First-principles data

When La4Ge2N (Cmce) is calculated with r2SCAN, the permittivity at 633 nm (ε1) is 7.8 and the permittivity at 633 nm (ε2) is 12.

We ran r2SCAN on Hf4NiAuP2 (Pm) and found that its states at Fermi level with spin-orbit coupling is 0.54 per eV per atom.

We ran r²SCAN+U on Mn2(SO4)3 (P21/c) and found that its mean Bader charge (Mn) is 1.99 e, its mean Bader charge (S) is 4.12 e and its mean Bader charge (O) is -1.36 e.

We ran r²SCAN+U+rVV10 on TlCrBrCl2 (P4/mmm) and found that its electrons per atom (filled shells, Tl 6s) is 2.0, its band centre from the Fermi level (filled shells, Tl 6s) is -5.27 eV, its electrons per atom (filled shells, Tl 6p) is 0.7, its electrons per atom (filled shells, Cr 3d) is 4.7, its band centre from the Fermi level (filled shells, Cr 3d) is -2.53 eV and its electrons per atom (filled shells, Br 4p) is 5.4.